DFT results

Calculations on trigonal Pt2ZnGe2 (space group No. 164) (under 8 GPa) with rev-vdW-DF2 yield a calculated E_gap of 0.00 eV.
Calculations on an isolated sheet of Ti2MoS6 with DFT (r2SCAN) yield a calculated E_gap of 0.00 eV.
With hybrid DFT (HSE06), we obtain for In2MoO6 (space group I-42m) a calculated direct band gap of 3.965 eV.
Calculations on hexagonal CaInSn (space group No. 194) with DFT (PBEsol) yield a crystallographic density Dx of 5.826 g/cc, an avg. NN distance rNN of 3.113 Å, a length of lattice vector a of 5.173 Å, a c-axis lattice parameter of 6.731 Å and an average distance from the In site to its 3 nearest neighbors of 2.986 Å.
With DFT (r2SCAN), we obtain for PbSnHgTe3 (space group Imm2) a calculated E_gap of 0.00 eV.
Calculations on tetragonal Sc3PtAu2 (space group No. 123) with DFT (PBEsol) yield a density of states within about 0.2 eV of the Fermi energy of 0.725 states/eV per atom.
Calculations on tetragonal TiZnMg2 (space group No. 123) with SevenNet-l3i5 (machine-learned potential) yield a G_Hill of 27.20 GPa, a Young's modulus (Voigt–Reuss–Hill average) of 71.37 GPa, an elastic constant C11 of 80.61 GPa, an elastic constant C12 of 59.38 GPa, an elastic constant C13 of 50.04 GPa and an elastic constant C33 of 89.14 GPa.
With DFT (PBEsol), we obtain for monoclinic Ca2GaSe4 (space group No. 14) (at the lattice parameters of Ba2GaSe4) an avg. NN distance rNN of 2.557 Å and an average first-shell bond length around the Ca site of 3.337 Å.
Calculations on an isolated sheet of ordered GeSe0.5Te0.5 (uniaxial ε = +3% along the shortest lattice translation) with DFT (PBEsol) yield a conduction-band effective mass of 0.10 m_e.
Calculations on triclinic Si6CSn4Ge (space group No. 1) with hybrid DFT (HSE06) yield a calculated direct band gap of 0.358 eV.
With DFT (r2SCAN), we obtain for monoclinic Ti3CoBi (space group No. 11) a cell volume per atom of 18.2 A^3/atom.
With rev-vdW-DF2, we obtain for orthorhombic Cu2BiSbS2Cl4 (space group No. 38) an E_form of -0.70 eV atom⁻¹.
With DFT (r2SCAN), we obtain for monoclinic ZrMnO4 (space group No. 14) a calculated E_gap of 1.32 eV.
With PBE0, we obtain for Ga4B3N7 (space group R3m) a cell volume per atom of 9.0 A^3/atom.
Calculations on monoclinic ScInC3N6 (space group No. 8) (at the lattice parameters of YScC3N6) with DFT (r2SCAN) yield a photon energy at which the absorption coefficient reaches 10 μm⁻¹ of 3.116 eV, a reflectance R at λ = 589 nm of 18.78 %, a RI at 589 nm of 2.530, an optical extinction coefficient at a wavelength of 589 nm of 0.006, a RI at 193 nm of 1.994 and an optical extinction coefficient at a wavelength of 193 nm of 1.067.
Calculations on C10H12N2 (space group P21/c) with PBEsol+D3(BJ) yield a hole conductivity effective mass (directional harmonic mean) of 2.286 m_e.